First-principles data

We ran PBEsol on HSE06 geometries on the C_O-Ge_Zr complex in monoclinic zirconia (charge -1, spin 1/2, on the O site with 4 Zr at a mean 2.21 Å, about C1 symmetry, nucleus: Zr with 6 O at 2.05 to 2.30 Å and 1 C at 2.37 Å, 2.37 Å from the atom with the most spin) (remark: this charge is never the stable one; the isotropic part lacks core polarization) and found that its ⁹¹Zr anisotropic hyperfine coupling constant b (A∥ = a + 2b) is -12.2 MHz.

We ran RPBE//r2SCAN+rVV10 on the reaction O-H* + O-Ta(NtBu)(NEt2)2* → (O)2Ta(NtBu)(NEt2)* + HNEt2 (later ligand exchange; following O-H* + Ta(NtBu)(NEt2)3 → O-Ta(NtBu)(NEt2)2* + HNEt2; the grafted Ta is bonded to two O and one OH of the surface) on hydroxylated monoclinic-phase HfO₂(001) at 7.6 bridging OH per nm² (1.06 nm² supercell) (remark: not checked against measurements) and found that its energy of the separated products relative to the initial state is -0.67 eV, its ΔE_rxn,sep at the best site found is -0.87 eV, its reaction energy excluding product desorption is -0.60 eV and its desorption energy of the gaseous byproduct is -0.07 eV.